DFT results

Ge₄TiV [F222] by vdW-DF-cx => density of states within about 0.4 eV of the Fermi energy 0.470 states/eV per atom
CHfN₂Ti₂(010) [Immm], 6.7 Å thick film by GGA-PBE => vacuum work function 2.95 eV